At the DFT (r2SCAN) level, TiNb2Co4Ag (C2/m) (remark: doubtful) shows an E$_{mix}$ (ref. Ti$_{3}$Co$_{4}$Ag and Nb$_{3}$Co$_{4}$Ag, both R$\bar{3}$m) of -36.36 meV per atom.